Task: estimate the r2SCAN meta-GGA result for Au2CsK3Sb2 (Pm).
Answer: lowest zone-center optical phonon frequency (negative if imaginary) 34.74 cm-1

Q: What does r2SCAN+D3(BJ) give for S2Se2TeZn5 (R3m) (+1.5% (10-10) biaxial strain)?
A: The E_strained − E_unstrained is 3.788 meV/atom and the average in-plane stress (σ_xx + σ_yy)/2 (tensile > 0) is 1.803 GPa.

Task: estimate the BEEF-vdW result for Hg4Pb2S3Se3 (P1) (+1% (001) biaxial strain) (remark: doubtful: it relaxed to a cell whose proportions differ from the given one's by over 8%).
Answer: calculated energy gap 1.27 eV

Q: What does GGA-PBEsol give for AsCa2CdSb (Cmc2_1)?
A: The average volume per atom is 26.9 Å3/atom.

Q: What does MACE-MPA-0 (machine-learned potential) give for Au3Cu5 (Cmmm) (+2.4% (001) biaxial strain)?
A: The E_strained − E_unstrained is 5.145 meV/atom and the average in-plane stress (σ_xx + σ_yy)/2 (tensile > 0) is 2.195 GPa.

Task: estimate the GGA-PBEsol result for K2Rb2SSe (Pmn2_1) (+1% (010) biaxial strain).
Answer: ε_s 9.1

Task: estimate the r2SCAN meta-GGA result for Sr4Sn2TeSe5 (C2/m) (on the lattice of Ca4Sn2TeSe5).
Answer: calculated energy gap 1.48 eV

Q: What does HSE12 give for AlIn2MgSr (I-4m2)?
A: The density of states within about 0.2 eV of the Fermi energy is 0.206 states/eV per atom.